formula	space group	theory	lowest optical phonon at the zone centre (negative if imaginary) [cm⁻¹]
orthorhombic HfZr2SiO8	Pmm2, #25	MACE-MPA-0 (machine-learned potential)	-222.1